Calculated properties

optB86b-vdW on r2SCAN geometries gives rhenium substituting for silicon (ReSi) in Ni₂Si in Pnma (chemical potentials bounded by the elemental phases or spontaneous vacancy formation, competing compounds not considered) (remark: not checked against measurements) a solution energy (Ni-rich, Re from bulk Re) of 1.63 eV and a solution energy (Si-rich, Re from bulk Re) of 3.24 eV.
LAK on r2SCAN geometries gives an O atom (bonded to 1 In, 1 Ga and 2 Zn at 1.89 to 2.31 Å) in amorphous In-Ga-Zn oxide (In:Ga:Zn = 2:1:3) (defect-free, quenched sample 7) (remark: such values missed their lab check; a learned potential made the glass) a quadrupole coupling C_Q of ¹⁷O of -2.01 MHz.
LAK on r2SCAN geometries predicts that a Zn atom (bonded to 3 O and 1 H; to 4 O without the defect; 1.65 Å from the defect) at interstitial H (charge -1; as H on metal; nearest metals Zn at 1.6 Å, Zn at 1.7 Å, In at 3.3 Å, Zn at 3.5 Å and In at 3.6 Å) in a-In-Zn-O (cation ratio In:Zn = 1:1) (remark: such values missed their lab check; a learned potential made the glass; usually not the lowest form at this charge) has a quadrupole coupling C_Q of ⁶⁷Zn of -18.3 MHz.
a mean-field microkinetic model on r2SCAN+rVV10//rev-vdW-DF2 (worse than guessing on published processes) gives the thermal ALD process for NiAl with Ni(CH₂CHCH₂)₂ as the first precursor and Al(C₂H₅)₃ as the second reactant on Al-terminated NiAl(100) (doses: 10 Pa for 2 s then 100 Pa for 10 s, with 5 s purges) (remark: this model missed its lab check; growth from the precursor alone may be false; the model has no sink for the precursor's carbon, so any that stays limits growth; no growth of NiAl, with solid C favoured; that may be false, as this functional puts deposition too far uphill; the co-reactant alone keeps depositing its own metal) a net Al growth per cycle (300 °C) of 0.011 atoms/nm², a net Ni growth per cycle (300 °C) of 0.00 atoms/nm², a net Al growth per cycle (400 °C) of 0.026 atoms/nm² and a net Ni growth per cycle (400 °C) of 0.00 atoms/nm².
DFT-HSE06 gives defect complex of an oxygen vacancy and an added nitrogen atom near the a-SiO₂/a-InGaZnO₄ heterointerface (2.2 Å deep in a-InGaZnO₄, measured from interface 2) (remark: one site in one model; a metastable level; the glass itself may hold the carrier; the defect moves or rebonds away from this site; includes a wider rearrangement of the stack; an unsure charge correction; this method missed its lab check) a transition level above valence band of amorphous InGaZnO4 (+3/+2) of 2.39 eV.
harmonic transition-state theory on r2SCAN+rVV10//rev-vdW-DF2 predicts that the reaction SiH3CH3* → CH3* + SiH3* on Si-terminated tetragonal WSi2(112) precovered with 18.5 W per nm² (1.24 nm² cell) (remark: the same calculation in rev-vdW-DF2 missed its lab check on clean surfaces' barriers; an adsorbed state may be short-lived; the layer is metastable; only an estimate, as no saddle converged; further bonds break past the saddle) has a log10 of the backward rate constant in s⁻¹ (300 °C, per site at unit coverages) of 2.9.
PBEsol ΔSCF on r2SCAN+rVV10 geometries predicts that a W atom (bonded to 6 C) of intact adsorbed W(CO)6 on adsorbate-free β-Si₃N₄(0001) (adsorbate coverage of 0.67 per nm²) (remark: its lab check passed, but had no case like this; the surface is metastable, as it has a lower form; its calibration, in a metal, may not carry over; less sure for a transition metal in a compound) has a core-level W 4f7/2 binding energy (from the vacuum level of the adsorbate-free surface, calibrated to one measured line) of 35.07 eV.
r2SCAN on HSE06 geometries predicts that a complex of substitutional beryllium and substitutional sulfur (BeC–SC) in C in Fd3̄m (charge -1, spin 1/2, about Cs symmetry, nucleus: S with 3 C at 1.70 to 1.78 Å and 1 Be at 1.76 Å, part of the defect and with the most spin) has a quadrupole coupling eQVzz/h of ³³S of 25.0 MHz and a net spin on the atom (in its Voronoi cell) of 0.256 electrons.
RPBE gives migration of interstitial F along the Σ5 (310) symmetric tilt grain boundary about [001] in CsCl-structured IrAl (remark: not checked against measurements) a migration barrier (along [001]) of 0.61 eV, a migration barrier (along [1-30]) of 3.32 eV, a migration barrier in the easiest direction minus the bulk's of 0.21 eV and a migration barrier in the easiest direction minus the bulk's, plus the segregation energy of -3.23 eV.
binary-encounter-Bethe (BEB) theory on G0W0 levels//ωB97X-D3(BJ) gives gaseous Se(vinyl)Cl (name: chloro(vinyl)selenium) (remark: this method missed its lab check) a peak total electron-impact ionization cross section of 13.0 Å².
r2SCAN ΔSCF on r2SCAN+rVV10 geometries gives a C atom (bonded to H and 2 C) of intact adsorbed HfCp2Me2 on uncovered (0001) face of ruthenium (adsorbate coverage of 0.99 per nm²) (remark: its lab check passed, but had no case like this; partly dissociated, with a bond stretched by over 18%) a core-level C 1s binding energy (from the Fermi level, calibrated to one measured line) of 284.20 eV.
DFT-r2SCAN gives a complex of carbon substituting for boron and a boron vacancy (CB–VB) in hexagonal BN (at the measured lattice, charge -2, atom: C with 3 N at 1.28 to 1.43 Å, part of the defect) a Bader charge of C (ground state) of 1.61 e.
DFT-r2SCAN predicts that an O atom (bonded to 3 In and 1 Zn; 3.21 Å from the defect) at interstitial H (charge -1; as a hydroxyl; nearest metals In at 2.3 Å, Zn at 2.4 Å, In at 2.5 Å, In at 2.7 Å and In at 2.9 Å) in amorphous phase of In-Ga-Zn-O with 10:1:1 cation stoichiometry (remark: not checked against measurements; a learned potential made the glass; it may ionize in a larger cell; metals trap two of the electrons, and in HSE06 such forms are almost never as stable as charge +1; includes a lasting rearrangement of the glass; without the cell's charged background, about 0.2 eV higher per unit of positive charge; with the core hole its sign may differ) has an initial-state O 1s binding-energy shift (relative to its element's mean in the defect-free film) of 0.05 eV and an initial-state O 1s binding-energy shift (relative to the same atom without the defect) of -0.08 eV.
DFT-r2SCAN predicts that an O atom (bonded to 3 In; 3.79 Å from the defect) at an O vacancy holding one H (charge -1; as H on metal; the missing O was bonded to 3 In; nearest metals In at 1.7 Å, In at 1.9 Å, In at 2.3 Å, Zn at 3.0 Å and In at 3.8 Å) in a-In-Zn-O (cation ratio In:Zn = 5:1) (remark: not checked against measurements; a learned potential made the glass; it may ionize in a larger cell; metals trap two of the electrons, and in HSE06 such forms are almost never as stable as charge +1; without the cell's charged background, about 0.2 eV higher per unit of positive charge; with the core hole its sign may differ) has an initial-state O 1s binding-energy shift (relative to its element's mean in the defect-free film) of -0.02 eV and an initial-state O 1s binding-energy shift (relative to the same atom without the defect) of -0.19 eV.
HSE06 on r2SCAN+rVV10 geometries predicts that wurtzite GaN with Sr on 12.5% of the cation sites and Sn on 12.5% of the cation sites (stress-free, one quasi-random Ga36Sr6Sn6N48 cell, uniform polarization reversal through the layered hexagonal structure) (remark: not checked against measurements) has a switching barrier of 390.9 meV per formula unit.
optB86b-vdW gives a bilayer of MoSSe (Se-Mo-S from the bottom) on MoSSe (S-Mo-Se from the bottom) sliding from AbA BcB to AbA CaC stacking (under a vertical pressure of 2 GPa, sites lettered from the bottom, anions in capitals) (remark: not checked against measurements) a lattice constant (fixed at the lone layer's) of 3.225 Å, a change in the electrostatic potential step (vacuum above minus below) of 120.5 mV, a switchable 2D polarization (half the magnitude of the change in the vertical dipole per area) of 0.533 pC/m, a 2D elastic constant C11 of one layer of 127.1 N/m and a 2D elastic constant C12 of one layer of 28.4 N/m.